Computed values

[RPBE//r2SCAN+rVV10] m-WO3(001), clean surface, ligand transfer O* + SOCl2 → O-SOCl* + Cl*, which hands Cl to a top W atom (originally bonded to 5 O), 1.08 nm² slab cell (remark: not checked against measurements): adsorption energy before reaction (negative if bound) = 0.29 eV, reaction energy relative to the separated reactants, at the most favorable site found = 1.00 eV
[ωB97M-V/C-PCM//B3LYP-D4] Si(NH2)3-NHSi(NH2)3 + HF reaction in water (Si–N bond breaking, silicon nitride cluster model), 3 extra explicit H2O, [etchant] = 1 M, associative pathway (remark: this method missed its lab check; the change with temperature is unreliable; probably overstates the barrier, as another protonated group would leave first; ωB97M-V's Si-N barriers are far below those from measured etch rates): log₁₀(k_TST/s⁻¹) per bond (80 °C, [etchant] = 1 M) = 4.1
[r2SCAN + T-matrix and Boltzmann transport] 4H-SiC, vanadium at the Si position, 4H, Si(k) site, charge state -1, 2 unpaired electrons, free-carrier scattering neglected, defect concentration 1 × 10²⁰ cm⁻³, directionally averaged (remark: this method missed its lab check on dopants that give free carriers; the defect's scattering is probably a little low; leaves out scattering by the defect's spin or reorientation): phonon thermal conductivity at 200 K = 393 W/mK, phonon thermal conductivity at 400 K = 156 W/mK, phonon thermal conductivity at 600 K = 103 W/mK
[HSE06 on r2SCAN geometries] low-density amorphous structure of InGaZnO4 at 5.53 grams per cubic centimetre, Ga atom (bonded to 4 O; 3.02 Å from the defect) at interstitial H (charge +1; as a hydroxyl; nearest metals In at 2.5 Å, Zn at 2.6 Å, In at 2.6 Å, Zn at 2.7 Å and Ga at 2.9 Å) (remark: such values missed their lab check; a learned potential made the glass; includes a lasting rearrangement of the glass): ⁷¹Ga C_Q = 20.2 MHz